Computed values

+2 charge state of the peroxide created when holes self-trap in amorphous InGaZnO₄ with its density lowered to 4.75 g/cm³, on atoms within a few Å of an O site at the top of the valence band, originally bonded to Ga at 1.85 Å, Zn at 1.99 Å, In at 2.07 Å, Fermi level at the conduction band minimum, against the perfect film | r²SCAN (remark: a learned potential made the glass; not checked against measurements, and a related check on crystals missed; one site in one model; the holes would rather be in the valence band) | formation energy (charge +2): 3.41 eV
4H-CSi in P6₃mc, defect pair of interstitial H and a C self-interstitial, 4H polytype, charge 0, Cs symmetry, local vibrational mode: the 2nd highest of 7, a bend or wag of H across its bond to C | PBEsol at r2SCAN's lattice | harmonic wavenumber: 1424 cm-1
He + O system (two neutral atoms in free space), lowest electronic state found, head-on collision, by centre-of-mass energy | scalar-relativistic MP2 (remark: not checked against measurements) | distance of closest approach (at 1 eV): 1.530 Å | distance of closest approach (at 3 eV): 0.987 Å | distance of closest approach (at 10 eV): 0.679 Å | distance of closest approach (at 30 eV): 0.525 Å | distance of closest approach (at 100 eV): 0.3701 Å | distance of closest approach (at 300 eV): 0.2402 Å
the gas-phase dissociative ionization e⁻ + TaH2Cl3 → TaH2Cl2 + Cl⁺ + 2 e⁻ | r2SCAN-D4//ωB97X-D3(BJ) (remark: not checked against measurements) | thermochemical threshold energy at 0 K: 17.36 eV
Ba-alloyed SrTiO₃ perovskite with 1 Ba on the Sr sublattice per 4 formula units, (111) film at +2% biaxial strain, space group Pm, pseudocubic axes a ≤ b ≤ c | PBEsol on r2SCAN+rVV10 geometries (remark: not checked against measurements; for one orientation of the dopants) | mean Born effective charge of Ti along a: 6.37 e | mean Born effective charge of Ti along b: 6.40 e | mean Born effective charge of Ti along c: 6.40 e | mean Born effective charge of O along a: -3.00 e | mean Born effective charge of O along b: -3.01 e | mean Born effective charge of O along c: -3.01 e
splitting of a C6 chain into 2 CCC units (all species adsorbed) on the aluminum-terminated (100) face of RuAl, chain-C6: a chain of bare carbon atoms | rev-vdW-DF2 | C-C distance in the transition state (breaking bond): 2.27 Å | magnitude of the transition state's imaginary frequency (rigid slab): 258 cm-1 | net Bader charge on the adsorbate in the transition state: -4.98 e | zero-point correction to the forward barrier: -0.07 eV
polar orthorhombic (Pca21) ZrO₂ with Ti on 6.25% of the cation sites, (001) film at -1% biaxial strain, one quasi-random Zr30Ti2O64 cell | r2SCAN+rVV10 | mean Bader charge of Ti: 2.36 e | mean Bader charge of Zr: 2.69 e | mean Bader charge of O: -1.33 e
gaseous NiCl2(OH2), name: aquadichloronickel | ωB97M-V//ωB97X-D3(BJ) | ground-state spin multiplicity: 3
reaction Cu(acac)2* → Cu(CH3C(O)CHC(CH2)O)(acac)* + H* on Al-terminated θ-CuAl2(001) precovered with 21.9 Cu per nm², 1.83 nm² cell, acac: acetylacetonate | optB88-vdW//rev-vdW-DF2 (remark: the same calculation in rev-vdW-DF2 missed its lab check on clean surfaces' barriers; counts from the reactant's rearranged layer; the top may be too high, as its layer is in a higher form than the reactant's; the layer is metastable; the clean surface was searched harder than the layer; it binds differently on the clean surface) | energy of the transition state less that on the clean surface, both relative to the gas: 1.21 eV
SiOCH model surface of methylated a-SiO₂ (2.8 Si-CH₃/nm², 1.4 OH/nm²), reaction O-H* + HfI4 → O-HfI3* + HI, 1.45 nm² cell, gas at 10 Pa | transition-state theory on r2SCAN+rVV10 (remark: not checked against measurements; one patch of a glass that a learned potential made; the slab may have a lower form) | Arrhenius activation energy of desorption of the gaseous product (250 °C): 0.29 eV | log10 of the prefactor of desorption of the gaseous product in s⁻¹ (250 °C): 13.9 | log10 of the rate constant of desorption of the gaseous product in s⁻¹ (250 °C): 11.1
In-Ga-Zn oxide (amorphous, 2:1:1 metal atomic ratio), O atom (neighbours Zn at 1.96 Å (which has 4 O), In at 2.09 Å (6 O), In at 2.10 Å (6 O)), defect-free, quenched sample 2 | r2SCAN ΔSCF (remark: not checked against measurements; a learned potential made the glass) | core-level O 1s binding-energy shift (relative to its element's mean in the defect-free film): -0.66 eV
N₄Si₃ in P6₃/m, β-Si3N4-type structure, in biaxial tension in (11-20), equal strains in the plane, free along its normal | r²SCAN | strain normal to the plane (at 0.8% biaxial strain): -0.6 % | strain normal to the plane (at 2% biaxial strain): -1.4 % | strain normal to the plane (at 4% biaxial strain): -2.8 % | strain normal to the plane (at 6% biaxial strain): -4.2 % | strain normal to the plane (at 8% biaxial strain): -5.6 % | strain normal to the plane (at 10% biaxial strain): -7.0 %
wurtzite CoO(0001) with 5.7 bridging OH per nm² (a model of native cobalt oxide), reaction [C4H9S]* + MoCl5 → Cl* + [C4H9S]MoCl4 at a full inhibitor layer of butanethiol (bound by BuSH + OH* → C4H9S* + H2O; 5.7 per nm²), 1.40 nm² cell, gas at 10 Pa | transition-state theory on optB88-vdW//r2SCAN+rVV10 (remark: not checked against measurements; a higher saddle may lie on the way; from a constrained structure, not a true saddle; its electronic state is in doubt; this method nearly closes the oxide's gap; with estimated vibrations) | Arrhenius activation energy of the reaction from the adsorbed state (400 °C): 2.28 eV | log10 of the rate constant of the reaction from the adsorbed state in s⁻¹ (400 °C): -4.7 | log10 of the reaction probability per collision (400 °C): -15.6
pristine TiN(100) against an amorphous SiO₂ surface carrying 4.1 OH groups per nm², initial uptake of tricarbonyl(trimethylenemethane)ruthenium after the inhibitor CF3COOH (100 Pa; a layer with a one-molecule gap in each cell wherever it stays), precursor at 10 Pa | transition-state theory on rev-vdW-DF2//r2SCAN+rVV10 (no better than guessing on published processes) (remark: this method missed its lab check on sticking probabilities; first steps on ideal surfaces, not a film's selectivity; one patch of a glass that a learned potential made; the limits are for a further step that takes 1 s or no time; the reference surface relaxed to a lower form; the slab has a lower form; this approach missed its lab check on selectivity; uptake on TiN(100) is rough) | lower limit of log10 of the uptake rate on TiN(100) over that on SiO2 (150 °C): -19.6 | lower limit of log10 of the uptake rate on TiN(100) over that on SiO2 (250 °C): -18.4 | lower limit of log10 of the uptake rate on TiN(100) over that on SiO2 (350 °C): -17.3 | upper limit of log10 of the uptake rate on TiN(100) over that on SiO2 (150 °C): -8.8 | upper limit of log10 of the uptake rate on TiN(100) over that on SiO2 (250 °C): -5.1 | upper limit of log10 of the uptake rate on TiN(100) over that on SiO2 (350 °C): -2.4
diamond cubic Si in Fd-3m, Ge on Si's site next to interstitial Si, charge -1, spin 1/2, about Cs symmetry, nucleus: Si with 4 Si at 2.34 to 2.36 Å, 5.05 Å from the atom with the most spin, mean of 2 alike | r2SCAN on HSE06 geometries (remark: probably depends on the cell's size; sensitive to the k-mesh) | net spin on the atom (in its Voronoi cell): 0.010 electrons
an isolated pair of neutral N and Zn atoms, lowest electronic state found, the interaction energy over the bare nuclei's repulsion | scalar-relativistic r2SCAN (remark: not checked against measurements) | screening function (0.4 Å apart): 0.111 | screening function (0.45 Å apart): 0.0875 | screening function (0.5 Å apart): 0.0691 | screening function (0.6 Å apart): 0.0443 | screening function (0.7 Å apart): 0.0297 | screening function (0.8 Å apart): 0.0204
the reaction Al(acac)(CH3)2* → Al(acac)(CH3)* + CH3* on Rh(111), acac: acetylacetonate | rev-vdW-DF2 | Al-C distance in the transition state (breaking bond): 2.85 Å | magnitude of the transition state's imaginary frequency (rigid slab): 114 cm-1 | net Bader charge on the adsorbate in the transition state: 0.02 e | zero-point correction to the forward barrier: -0.03 eV
Au in Fm3̄m, substitutional Cd solute on the Au site at a coherent (111) twin boundary | RPBE on rescaled r2SCAN geometries (VASP) (remark: not checked against measurements) | segregation energy (on the site nearest the fault plane, negative if bound): -0.022 eV
O impurity at an interstitial site in the Σ75 asymmetric GB of fcc Ir, θ = 52.2°, (3 4̄ 0)/(2 1̄1 10), site ranked 16 of 132 from the most stable by a learned potential, 0.9 solute atoms per nm² | RPBE (remark: not checked against measurements) | segregation energy from its most stable site in bulk Ir (negative if bound): -1.25 eV
C dangling bond (backed by three Si, a C adatom over a second-layer C) near the interface of SiO2 on the polar faces of 4H-SiC (model 2), 0.4 Å into the amorphous SiO2 from interface 1, the Si face, (0001), of 4H-SiC against SiO2 | HSE (remark: one site in one model) | net spin moment (charge state 0): 1 μB | length of the C atom's shortest bond, to Si (charge state 0): 1.987 Å | intrinsic atomic orbital (IAO) charge of the C atom (charge state 0): -0.68 e | largest Hirshfeld spin of one atom, on C (charge state 0): 0.69 μB
bare Ru(0001), reaction HfCpCl3 → C5H4Cl3Hf* + H* (by C-H scission; HfCpCl3 = trichloro(cyclopentadienyl)hafnium) at a full inhibitor layer of butanethiol (bound by BuSH → C4H9S* + ½ H2; 5.7 per nm²), less one molecule per cell,, 1.57 nm² cell, gas at 10 Pa | transition-state theory on rev-vdW-DF2//r2SCAN+rVV10 (remark: not checked against measurements; an unconfirmed saddle; with estimated vibrations) | Arrhenius activation energy of the reaction from the adsorbed state (250 °C): 1.17 eV | log10 of the rate constant of the reaction from the adsorbed state in s⁻¹ (250 °C): 0.7 | log10 of the reverse rate constant in s⁻¹ (250 °C): 9.8 | log10 of the reaction probability per collision (250 °C): -13.7
LuOs₂Si₂ (lutetium osmium silicide) in I4/mmm, r2SCAN structure | LAK + Boltzmann transport with a constant mean free path (remark: the same calculation in r2SCAN missed its lab check) | ordinary weak-field Hall coefficient at 295 K (negative if electron-like) (field along a): 1.72 ×10⁻¹⁰ m³/C | ordinary weak-field Hall coefficient at 295 K (negative if electron-like) (field along c): 2.50 ×10⁻¹⁰ m³/C | ordinary weak-field Hall coefficient at 295 K (negative if electron-like) (averaged over directions): 1.98 ×10⁻¹⁰ m³/C
clean Si(001)-2×1 with a single As atom at the nearest non-bonded equivalent surface site, reaction AsH3(g) → AsH2* + H* (dissociative adsorption) at the two atoms of one dimer (bare Si and bare Si), 2.36 nm² cell | transition-state theory on rev-vdW-DF2//r2SCAN+rVV10 (remark: r2SCAN+rVV10 missed its lab check on barriers; a lower path may exist; the adsorbed state is at another site) | log10 of the rate constant of crossing the barrier in s⁻¹ (from the adsorbed state, 400 °C): 8.4 | log10 of the rate constant of crossing the barrier in s⁻¹ (from the adsorbed state, 600 °C): 9.4 | log10 of the rate constant of crossing the barrier in s⁻¹ (from the adsorbed state, 800 °C): 10.0 | log10 of the rate constant of crossing the barrier in s⁻¹ (from the adsorbed state, 1000 °C): 10.4
YF₃(010), reaction Y* + 3 F* + 3 H2(g) → Y vacancy + YH3(g) + 3 HF(g) at a top Y atom (originally bonded to 8 F), 1.66 nm² cell | HSE06-D3(BJ)//r2SCAN+rVV10 (remark: r2SCAN+rVV10 missed its lab check on which materials etch) | overall reaction energy per atom removed: 12.93 eV